Simulation summary

| crystal | symmetry | system | method | result |
|---|---|---|---|---|
| CSi<sub>7</sub> | P-4m2 | -3% uniaxial deformation along [110] | MEAM (force field) | strain-induced change in total energy 6.486 meV/atom; uniaxial stress σ (positive in tension) -3.895 GPa |
| Hf<sub>2</sub>ZrSnS<sub>8</sub> | P2/m | - | GW (G₀W₀@PBEsol) | calculated bandgap 1.14 eV |
| Cu<sub>5</sub>Co<sub>3</sub>Ni<sub>6</sub> | Cm | - | DFT (r2SCAN) | density of states N(E) averaged over approximately E<sub>F</sub> ± 0.4 eV 0.893 states/eV per atom; spin polarisation near the Fermi level -64.30 %; max. atomic spin moment m<sub>s</sub> 1.983 μB |
| FeZrF6 | P4/mmm | P4/mmm order with 67% unlike pairs | hybrid DFT (HSE06) | calculated bandgap 2.91 eV |